First-principles data

## O2(ad) → 2 O(ad) on Ir(211) (EtCp precoverage: 1.6 nm⁻²), periodic surface cell of 1.82 square nanometres
r2SCAN+rVV10//rev-vdW-DF2 results
remark: the same calculation in rev-vdW-DF2 missed its lab check on clean surfaces' barriers; no saddle was found on the path; the clean surface's cell may differ in width
energy of the proposed path's top less that on the clean surface, both relative to the gas: -0.14 eV